Computed values

r²SCAN run on tetragonal AuCu2(001) slab (No. 141), d_slab = 5.7 Å finished: ⟨dNN⟩ = 2.580 Å, separation of the film's two opposite outermost atomic planes = 3.706 Å, minimum atomic pair distance r_min = 2.550 Å
GAM run on Ta4Pt5Zn (P4/mmm) finished: mean density of states in a window of roughly ±0.2 eV centred on EF = 0.523 states/eV per atom
r²SCAN run on Ba2CuGa7 (Cmm2), Cd substituting for Ga (site 2 of 5), 1 in 21 finished: ΔE_sub = 0.41 eV
BLYP run on cubic NbIr3(311) slab (No. 221), d_slab = 3.5 Å (remark: doubtful: it includes the strain energy of another functional's geometry) finished: surface formation energy = 2.54 J m-2
GGA-PBEsol run on tetragonal Cr4ZnGaS8 (No. 119), neutral zinc-on-sulfur antisite defect (next to 3 Cr and 1 Zn), 28-atom simulation cell, with respect to the elemental phases finished: formation enthalpy = 3.62 eV
r2SCAN+rVV10 run on trigonal Hf2Ti3N4 (No. 164) finished: mean density of states in a window of roughly ±0.4 eV centred on EF = 0.437 states/eV per atom
HSE06+D3(BJ) run on monoclinic Ti2Sn3S6Se4 (No. 12), two-dimensional (2D) nanosheet, 1 ML finished: mean density of states in a window of roughly ±0.2 eV centred on EF = 0.138 states/eV per atom
HSE06+D3(BJ) run on orthorhombic SiS2, carbon at the sulfur position, sublattice concentration 1/24 finished: calculated max. energy gap near EF = 2.469 eV, calculated HOMO-LUMO energy gap ΔEHL = 2.469 eV, net magnetic moment of the simulation cell (spin only) = 2 μB, maximum atom-resolved spin moment = 0.991 μB